With r2SCAN+rVV10, we obtain for PdGe4 (space group P4/nbm) a formation energy per atom of 0.08 eV atom⁻¹.

Calculations on orthorhombic PtY2Sb (space group Amm2, #38) with r2SCAN+rVV10 yield a formation energy per atom of -1.27 eV atom⁻¹.

Calculations on MgIrGa5 (space group P4/mmm) with r²SCAN yield a formation energy per atom of -0.25 eV atom⁻¹.

Calculations on triclinic WPb2F8 (space group P-1, #2) with r2SCAN+U+rVV10 yield a formation energy per atom of -2.66 eV atom⁻¹.

Calculations on C4H2N4S4 (space group C2/c) with r2SCAN+rVV10 yield a formation energy per atom of 0.27 eV atom⁻¹.

Calculations on BaAuSn3 (space group I4mm) with r²SCAN yield a formation energy per atom of -0.56 eV atom⁻¹.

With r2SCAN+rVV10, we obtain for C9H11Cl3N2O3 (space group P-1) a formation energy per atom of -0.32 eV atom⁻¹.

With r²SCAN, we obtain for Ce4RuPt3 (space group Pmm2) a formation energy per atom of -1.00 eV atom⁻¹.

Calculations on Mg3Ni2 (space group R-3) with r²SCAN yield a formation energy per atom of -0.02 eV atom⁻¹.

Calculations on HoB2 (space group P6/mmm) with r²SCAN yield a formation energy per atom of -0.69 eV atom⁻¹.

With r²SCAN, we obtain for Ce2Mn2C3 (space group C2/m) a formation energy per atom of -0.27 eV atom⁻¹.

With r²SCAN, we obtain for Ba3Pt4In2Ga2 (space group P-3m1) a formation energy per atom of -0.76 eV atom⁻¹.

With r2SCAN+rVV10, we obtain for monoclinic Tl3Rb2CsBr6 (space group C2/m, #12) a formation energy per atom of -1.45 eV atom⁻¹.

With r2SCAN+rVV10, we obtain for Cs3CdBr5 (space group I4/mcm) a formation energy per atom of -1.74 eV atom⁻¹.

Calculations on InSbF6 (space group C2/m) with r²SCAN yield a formation energy per atom of -2.55 eV atom⁻¹.

With r²SCAN, we obtain for orthorhombic IrEuGe2 (space group Cmcm, #63) a formation energy per atom of -0.73 eV atom⁻¹.

Calculations on MgAuIn2 (space group Cmcm) with r²SCAN yield a formation energy per atom of -0.29 eV atom⁻¹.

Calculations on Cu2V3W(PO4)6 (space group P1) with r2SCAN+U yield a formation energy per atom of -2.29 eV atom⁻¹.

Calculations on cubic IrRh7 (space group Fm-3m, #225) with r²SCAN yield a formation energy per atom of -0.01 eV atom⁻¹.

Calculations on triclinic LiMo2P3O12 (space group P-1, #2) with r2SCAN+U yield a formation energy per atom of -2.37 eV atom⁻¹.

Calculations on tetragonal PdRuY2C (space group P4/mmm, #123) with r²SCAN yield a formation energy per atom of -0.57 eV atom⁻¹.

With r²SCAN, we obtain for tetragonal SnNb2Ti (space group P42/mmc, #131) a formation energy per atom of -0.25 eV atom⁻¹.

With r²SCAN, we obtain for tetragonal ZnPd2Ti3 (space group P4mm, #99) a formation energy per atom of -0.46 eV atom⁻¹.

Calculations on monoclinic TcCu2CsCl8 (space group C2/m, #12) with r2SCAN+U+rVV10 yield a formation energy per atom of -1.07 eV atom⁻¹.